Calculated properties

According to PBEsol+U, Cu$_{2}$NaPSe$_{3}$S [Cm] has a mean electron effective mass of 0.19 m_e. According to PET-OMat-S (machine-learned potential), Zn$_{3}$HgCd$_{2}$Se$_{6}$ [P3m1] has a shear modulus (Hill average) of 19.66 GPa, a Young's modulus (Hill average) of 51.87 GPa, an elastic constant C11 of 72.93 GPa, an elastic constant C12 of 36.41 GPa, an elastic constant C13 of 30.05 GPa and an elastic constant C33 of 92.37 GPa. At the HISS+SOC level, Zr2P2O [C2/m] (-3% biaxial strain in the (100) plane, other dimensions held) shows a density of states within about 0.2 eV of the Fermi level of 0.089 states/eV per atom, an energy relative to the unstrained cell of 31.03 meV/atom and a mean in-plane stress, positive in tension of -9.360 GPa. According to DFT-HSE06, Pd4AlGa3 [Im-3m] has a volume of 14.5 Å³/atom.